Computed values

DFT (r2SCAN) run on CuLuS4Y2 (P4/mmm) finished: energy of formation = -1.8 eV/atom
r2SCAN+U run on Cs4Co3O8 (P-4) finished: energy of formation = -1.2 eV/atom
r2SCAN+rVV10 run on CaO7Ta2Tl2 (C2/m) finished: energy of formation = -2.7 eV/atom
DFT (r2SCAN) run on Cs2NO2Ta (Cmcm) finished: energy of formation = -1.9 eV/atom
DFT (r2SCAN) run on BaF5Lu (P4/mmm) finished: energy of formation = -4.3 eV/atom
DFT (r2SCAN) run on GdIr2Ga2 (P4/nmm) finished: energy of formation = -0.8 eV/atom
r2SCAN+U run on KTi2F7 (Fmmm) finished: energy of formation = -3.5 eV/atom
DFT (r2SCAN) run on Au4GdLi2 (I4/mmm) finished: energy of formation = -0.7 eV/atom